crystal; symmetry; system; theory; volume [Å³/atom]
monoclinic ORb₂S₂Zn₂; C2/m; -; GAM; 23.4
cubic CsRbSe; F-43m; -; HSE06; 47.2
cubic NiSiTa; F-43m; -; r2SCAN; 14.9
tetragonal AuPt₂Zn₃; P4/mmm; -; PET-OMAD-S (machine-learned potential); 14.4
trigonal BaMg₂N₂; P-3m1; -; HSE06; 15.6
rhombohedral ordered GaSe₀.₅S₀.₅; R3m; [1-100] axis strained uniaxially by -0.5%; rVV10; 23.9
tetragonal Al₅N₄Sb; I-4m2; -; PBEsol; 13.5
Al4S4TeSe; Cm; -4.5% biaxial strain in the (100) plane; r2SCAN+D3(BJ); 21.6
Sr2MgN6C6O6; R-3; -; r2SCAN; 10.6
trigonal CsI₃Rb₂; P-3m1; -; PBEsol0; 50.9
RaMgPH; P3m1; +1% biaxial strain in the (0001) plane; PBEsol; 22.0
orthorhombic ordered Mg₀.₂Zn₀.₈Se₀.₂Te₀.₈; Imm2; [001] axis strained uniaxially by +1.2%; r2SCAN; 28.4